Computed values

FCC Ag symmetric tilt GB (Σ = 51, GB plane (551), misorientation axis [1-10]) by DFT-r2SCAN => radius of the largest empty sphere, measured to the nearest atom center 2.28 Å
initially bare Mo(100), after adsorbing 7.6 Cl per nm², reaction HCl(g) → Cl(surface) + 1/2 H2(g), 0.79 nm² cell by RPBE//r²SCAN+rVV10 (remark: r2SCAN+rVV10 missed its lab check; r2SCAN+rVV10's magnetism here may be an artefact) => mean reaction energy between zero coverage and this coverage -1.67 eV